intermetallic TiMn2 (space group R-3m), ion: H, by: interstitial, directions: 1 by a learned potential (on structures that it relaxed and DFT didn't) → MLIP migration barrier of interstitial H along the lowest-energy path 0.17 eV